La₃AlGa₄SnO₁₄ [No. 143] by DFT-HSE06 => ΔEf -2.68 eV atom⁻¹
Nb₃Au₂ intermetallic [No. 139], titanium atom occupying a niobium lattice site (next to 2 Au and 12 Nb), 1 out of 15 by rev-vdW-DF2 (remark: doubtful: it includes the strain energy of another functional's geometry) => substitution energy 0.12 eV
Fe₆MnCo₂ intermetallic [No. 148] by DFT (LDA) => D(E) averaged from about 0.4 eV below to about 0.4 eV above EF 1.230 states/eV per atom, spin polarisation near the Fermi level 7.53 %, max. atomic spin moment ms 2.175 μB
Zr₄PtZn intermetallic [No. 12], (100) surface plane, 5.4 Å thick film by DFT-PBEsol => D(E) averaged from about 0.2 eV below to about 0.2 eV above EF 1.465 states/eV per atom
Rb2MoCl4Br2 [I4/mmm] by DFT-PBEsol => ΔEf -1.41 eV atom⁻¹
MgZn3S2TeSe [Pm] by PBEsol+D3(BJ) => electron effective mass m* 0.15 m0
RbHg2F5 [Immm], neutral Rb vacancy, 32-atom cell, from the pure elements by r²SCAN+D3(BJ)-ATM => formation energy E_f 6.35 eV
Ti₃Mo intermetallic [No. 225] by DFT-PBEsol => magnetization M 0.48 μB/atom
Ag₃Cu₂Al₃ intermetallic [No. 156], neutral vacancy on the copper sublattice (next to 3 Ag and 9 Cu), 32-atom simulation cell by DFT-HSE06 => D(E) averaged from about 0.4 eV below to about 0.4 eV above EF 0.241 states/eV per atom
TaIr₂Ga intermetallic [No. 123], neutral vacancy on the tantalum sublattice, 32-atom simulation cell by DFT-PBEsol => D(E) averaged from about 0.4 eV below to about 0.4 eV above EF 0.449 states/eV per atom
NbMo3S6Se2 [Pm], Sb substituting for Se (next to 1 Mo and 2 Nb), 1 in 4 by HSE06+D3(BJ) => D(E) averaged from about 0.4 eV below to about 0.4 eV above EF 0.150 states/eV per atom
Ag₂SeS₃Ta₂O₁₄ [No. 6] by r²SCAN+D3(BJ) => calculated energy gap 2.55 eV
LaPtGa₃ intermetallic [No. 107], (100) surface plane, 6.5 Å thick film by HISS (remark: doubtful: it includes the strain energy of another functional's geometry) => surface energy σ 1.32 J/m2
strontium platinum oxide (SrPtO₃) [No. 63] by DFT-PBEsol (remark: without LO-TO splitting) => highest-frequency Γ mode without LO–TO splitting 621 cm^-1
GeBiTe₃ [No. 162], free-standing 2D crystal, 2L by r²SCAN+D3(BJ) (remark: doubtful) => electron effective mass m* 0.12 m0
Ba₃Sr₃BiSb₂Cl₃ [No. 8] by DFT-HSE06 => ΔEf -1.71 eV atom⁻¹